We ran r²SCAN on Cd1 Hg1 S2 [P-4m2, #115] (remark: without LO-TO splitting) and found that its highest-frequency Γ mode without LO–TO splitting is 279 1/cm. When B4 V1 Y1 [Pmmm, #47] is calculated with PET-OMAD-S (machine-learned potential) (remark: without LO-TO splitting), the highest-frequency Γ mode without LO–TO splitting is 934 1/cm.